[ωB97X-D3(BJ)] Ta(OH)Cl4 + H2O → Ta(OH)2Cl3 + HCl protolysis transition state in the gas phase, on the singlet potential energy surface: Ta-Cl distance (breaking bond) = 2.77 Å, Ta-Cl Mayer bond order (breaking bond) = 0.41, H-O distance (breaking bond) = 1.45 Å, H-O Mayer bond order (breaking bond) = 0.22, Ta-O distance (forming bond) = 2.02 Å, Ta-O Mayer bond order (forming bond) = 0.85
[ωB97M-V/SMD//B3LYP-D4] water-phase oxidation of Ge-H in the germanium model cluster GeH2(GeH3)-H by H2O2 with HCl, concerted oxidation pathway, 3 extra explicit waters, 1 mol L⁻¹ pre-associated etchant (remark: this method missed its lab check; the change with temperature is unreliable; B3LYP-D4 and ωB97M-V disagree, so the saddle may be misplaced; probably too high, as this functional overestimates saddles with a long O-O bond; ωB97M-V's barriers for Ge and SiGe are far above those from measured etch rates): Gibbs energy barrier at 80 °C (largest rise from the reactants or any minimum reached first) = 137.8 kJ/mol, log10 of the Eyring rate per bond in s⁻¹ (80 °C, 1 mol/L of preassociated etchant) = -7.5
[DD-r2SCAN] rutile titanium dioxide, magnesium incorporated on the titanium sublattice, net magnetization 1 μB (q = -1), 0 μB (q = -2) (remark: one charge is never the lowest (negative U); depends on the cell's size; the host also self-traps holes; from an extrapolated curve; such barriers missed their lab check, and real ones can be far lower): classical capture barrier from the configuration-coordinate curves (hole capture at charge -2) = 0.18 eV, Marcus capture barrier (hole capture at charge -2) = 0.18 eV
[HSE06] B1 magnesium oxide, sodium–lithium complex (Na(Mg)–Li(Mg)), charge -1, spin 1/2, about Cs symmetry, nucleus: Mg with 6 O at 2.03 to 2.14 Å, 2.03 Å from the atom with the most spin (remark: HSE06, which gave the structure, may spread the hole too far): quadrupole coupling eQVzz/h of ²⁵Mg = 2.12 MHz, field-gradient asymmetry η = 0.85, net spin on the atom (in its Voronoi cell) = -0.004 electrons, net s spin on the atom (in its PAW sphere) = -0.002 electrons, net p spin on the atom (in its PAW sphere) = -0.001 electrons
[HSE06 on r2SCAN geometries] amorphous 4:1:1 indium-gallium-zinc oxide, O atom (bonded to 1 In, 1 Ga and 1 Zn; to 1 In, 2 Ga and 1 Zn without the defect; 2.37 Å from the defect) at an O vacancy (charge +2; the missing O was bonded to 2 In, 1 Ga and 1 Zn; nearest metals Zn at 2.2 Å, Ga at 2.3 Å, In at 2.5 Å, In at 2.5 Å and Ga at 3.2 Å) (remark: such values missed their lab check; a learned potential made the glass; includes a lasting rearrangement of the glass): quadrupole coupling C_Q of ¹⁷O = 3.60 MHz
[binary-encounter-Bethe (BEB) theory on G0W0 levels//ωB97X-D3(BJ)] gaseous NClBr2, name: dibromochloroamine (remark: this method missed its lab check): peak total electron-impact ionization cross section = 13.6 Å²
[ωB97M-V/SMD//B3LYP-D4 with no outer waters] the aqueous conversion of [Hf(C6H4O2)2(H2O)3] (distorted pentagonal bipyramidal, singlet, ligand bound by 4 phenolic O) to [Hf(C6H4O2)(C6H5O2)(OH)(H2O)2] (pentagonal bipyramidal, singlet, ligand bound by 3 phenolic O and 1 phenolic OH, protonated at coordinated phenolic O), balanced by liquid water; ligand, in any protonation state: catecholate (remark: not checked against measurements): standard Gibbs energy change at 25 °C = 2.8 kJ/mol
[r2SCAN on HSE06 geometries] 3C-silicon carbide (F-43m), boron–aluminum complex (B(Si)–Al(Si)), 3C polytype, charge -1, spin 1/2, about Cs symmetry, nucleus: Si with 4 C at 1.88 to 1.90 Å, 1.89 Å from the atom with the most spin, mean of 2 alike (remark: the isotropic part lacks core polarization): isotropic ²⁹Si hyperfine coupling a = 20.0 MHz, axial ²⁹Si hyperfine coupling b (A∥ = a + 2b) = -0.59 MHz
[r2SCAN with HSE06 band edges] InAlP2 (P-4m2), nickel at an interstitial site (remark: a lower state may be missing): zero phonon line (electron capture at charge +1) = 1.57 eV, relaxation energy (electron capture at charge +1) = 0.17 eV, mean phonon energy (electron capture at charge +1) = 34 meV, lower bound on the Huang Rhys factor (electron capture at charge +1) = 4.9, classical barrier to nonradiative capture (electron capture at charge +1) = 2.95 eV, emission width at 300 K (electron capture at charge +1) = 0.23 eV
[HSE06 ΔSCF on r2SCAN geometries] amorphous 2:1:3 indium-gallium-zinc oxide, O atom (neighbours Ga at 1.81 Å (which has 3 O), Ga at 1.88 Å (5 O), In at 2.12 Å (5 O); 2.1 Å from the defect) at an O vacancy with one H 3.6 Å away (charge -1; as H on metal; the missing O was bonded to 1 In, 2 Ga and 1 Zn; the metals nearest to the vacant site are Ga at 1.3 Å, In at 1.7 Å, Zn at 2.7 Å, Ga at 3.1 Å and Zn at 3.3 Å) (remark: not checked against measurements; a learned potential made the glass; metals trap two of the electrons, and in HSE06 such forms are almost never as stable as charge +1; without the cell's charged background, about 0.2 eV higher per unit of positive charge): core-level O 1s binding-energy shift (relative to its element's mean in the defect-free film) = -0.15 eV
[HSE06] o-hafnium oxide (Pca2_1), yttrium–tantalum complex (Y(Hf)–Ta(Hf)), charge +1, spin 1/2, about C1 symmetry, nucleus: Hf with 7 O at 2.08 to 2.25 Å, 2.11 Å from the atom with the most spin (remark: the electron may be partly the host's own): net spin on the atom (in its Voronoi cell) = -0.011 electrons, net s spin on the atom (in its PAW sphere) = -0.001 electrons, net p spin on the atom (in its PAW sphere) = -0.001 electrons, net d spin on the atom (in its PAW sphere) = -0.010 electrons
[r2SCAN ΔSCF on HSE06 geometries] SiO2 on the polar faces of 4H-SiC, Si atom (bonded to 3 O at 1.60 to 1.65 Å and 1 Cl at 2.01 Å; bonded to the added Cl; 4.6 Å into the amorphous SiO2 from the interface at the Si face (0001) of 4H-SiC) at a Si dangling bond (backed by three O) with added Cl (charge 0; 5.0 Å into the amorphous SiO2 from the interface at the Si face (0001) of 4H-SiC) in a stack (remark: atoms' shifts narrowly missed their lab check; one small model of the interface; the frozen core made Si's shifts 12% too large in test molecules): core-level Si 2p binding-energy shift (relative to the same atom without the defect) = 0.71 eV
[r2SCAN with HSE06 band edges + a hydrogenic model with r2SCAN's band mass] MgZn7Se8 (F-43m), aluminum incorporated on the magnesium sublattice, ordered alloy, at the chemical-potential limit that minimizes the defect formation energy, μ_Al = -0.07 eV and μ_Mg = -1.24 eV referenced to the elements (remark: not checked against measurements): formation energy with Fermi level at valence band top (charge 0) = 0.65 eV
[r2SCAN with half a core hole] amorphous 3:1:2 indium-gallium-zinc oxide, O atom (of a hydroxyl; neighbours Ga at 1.86 Å (which has 5 O), In at 2.11 Å (6 O); H at 1.015 Å; 1.01 Å from the defect) at interstitial H (charge +1; as a hydroxyl; nearest metals Ga at 2.3 Å, In at 2.7 Å, In at 2.7 Å, In at 2.9 Å and In at 2.9 Å), broadened by 1 eV, energy scale aligned to the experimental peak of ZnO (remark: not checked against measurements; a learned potential made the glass; includes a lasting rearrangement of the glass): peak cross-section of the O K-edge absorption (1st of 2 peaks) = 1.50 Mb, peak cross-section of the O K-edge absorption (2nd of 2 peaks) = 0.72 Mb
[r2SCAN] amorphous InGaO_x (In/Ga = 1/1), In atom (neighbours O at 2.10, 2.11, 2.17, 2.18, 2.19 and 2.21 Å; nearest metal Ga at 3.12 Å; 2.53 Å from the defect) at interstitial H (charge +1; as a hydroxyl; nearest metals In at 2.5 Å, Ga at 2.7 Å, In at 2.7 Å, In at 2.8 Å and Ga at 2.9 Å) (remark: such values missed their lab check, which had only other elements; a learned potential made the glass): quadrupole coupling C_Q of ¹¹⁵In = 106 MHz, field-gradient asymmetry η = 0.67
[r2SCAN+rVV10] H-covered Si0.5Ge0.5(100) surface (2×1, 1 H on each dimer atom), etch step (*Ge)(*Si)(*SiH)GeH + H2O2(g) → (*Ge)(*SiH)GeH(OH) + *Si(OH) (H2O2 breaking the Ge-Si back bond), at the reacting Ge, whose initial neighbours H, Si, Si and Ge sit at 1.54, 2.40, 2.46 and 2.44 Å, with cleavage of the 2.40 Å bond, lateral cell area 1.22 nm² (remark: not checked against measurements; one random arrangement of the alloy): reaction energy (from the separated reactants to the product) = -3.58 eV
[PBEsol] (101)-oriented alpha-cristobalite SiO2 with 4.9 Q3 Si-OH surface sites per nm², band of the antisymmetric deformation of CH3 bonded to Si (6 modes per cell) at the reacting site before the step O-SiMe3* + ZrCp(NMe2)3 → O-Zr(C5H5)(NMe2)2* + SiMe3(NMe2) (earlier: SiMe3(NMe2) binds at O-H and loses NMe2 as HNMe2), simulation cell of 1.6 nm² (remark: such values missed their lab check in r2SCAN+rVV10): harmonic wavenumber (intensity-weighted mean) = 1388 cm-1
[HSE06] •N≡Ga3 dangling bond with an added F, near the interface of Al2SiO5 on GaN(0001), 1.2 Å deep in GaN, interface 2, N-face (000-1) GaN/Al2SiO5 (remark: one site in one model; the site was built around H, so may be tight; a lower structure may be missing; the passivant doesn't stay bonded at the defect; the defect moves or rebonds away from this site; its depth differs with its charge; not checked against measurements): binding energy (positive if bound) relative to a free F atom (charge -1 before and after) = 3.69 eV, binding energy (positive if bound) relative to a free F atom (Fermi level at mid-gap of GaN) = 3.69 eV, binding energy (positive if bound) relative to a free F atom (Fermi level at the CBM of GaN) = 5.03 eV
[harmonic transition-state theory on r2SCAN+rVV10//rev-vdW-DF2] the reaction Ru(EtCp)(dmpd)* → Ru(EtCp)* + dmpd* on Ru(10-15) precovered with 5.9 O per nm², 1.69 nm² cell, dmpd: 2,4-dimethylpentadienyl (remark: the same calculation in rev-vdW-DF2 missed its lab check on clean surfaces' barriers; the layer rearranges into a higher form than its reference, and a lower one may exist; the barrier may be far too high, as the path may not begin at the reactant's lowest pose; the search may have missed a lower arrangement of the layer; may be too fast, as any rise to the separated fragments isn't counted): log10 of the forward rate constant in s⁻¹ (200 °C) = 3.3, log10 of the forward rate constant in s⁻¹ (300 °C) = 5.0, log10 of the forward rate constant in s⁻¹ (400 °C) = 6.2
[r2SCAN] BP (space group F-43m) doped with Ge to 1.3×10²¹ cm⁻³ (3.12% substitution of B), neutral dopants in a periodic supercell, undoped r2SCAN lattice parameters, without SOC (remark: the same calculation in HSE06 missed its lab check): calculated change in the band gap (undoped host with as many electrons in jellium) = -0.010 eV, optical effective mass (undoped host with as many electrons in jellium) = 0.413 m_e, unscreened plasma energy (undoped host with as many electrons in jellium) = 2.11 eV
[r2SCAN] layered hexagonal AlN alloyed with Be and Ti (4.17% and 4.17% of the cation sublattice, respectively), flat layers imposed, fully relaxed, single Al44Be2Ti2N48 SQS (remark: not checked against measurements): lattice constant a = 3.284 Å, lattice constant c = 4.162 Å
[rev-vdW-DF2] AlH3(N(CH3)3) adsorbed on Al-terminated Al3Ti(110) precovered with 10.0 Cl per nm², 1.4 nm² cell (remark: the surface itself rearranges; an adsorbed state may be short-lived; it may split as it lands; the layer has a lower arrangement that the search missed; may include a further rebuilding of the surface): shortest bond from adsorbate Al to surface Al = 2.74 Å, shortest bond from adsorbate Al to surface Ti = 3.00 Å, shortest bond from adsorbate H to surface Ti = 1.82 Å, shortest bond from adsorbate H to surface Al = 1.77 Å, Al-N bond length within the adsorbate = 2.12 Å, C-N bond length within the adsorbate = 1.49 Å
[PBEsol] NH2/H-terminated GaN(10-10) (one NH2 on each surface Ga, one H on each surface N), band of the rock of CH3 bonded to Si (mixed with the antisymmetric Si-C stretch of CH3 bonded to Si; the 2nd highest in wavenumber of 3 such; 2 modes per cell) at the reacting site after the step N-H* + SiMe3(NMe2) → N-SiMe3* + HNMe2, simulation cell of 1.0 nm² (remark: another conformer than in r2SCAN+rVV10; the product may have lower forms): harmonic wavenumber (intensity-weighted mean) = 738 cm-1
[CCSD(T)//ωB97X-D3(BJ)] gas-phase dissociative electron attachment e⁻ + GaMe2(iBu) → GaMe2 + iBu⁻ (remark: not checked against measurements): thermochemical threshold energy at 0 K = 3.08 eV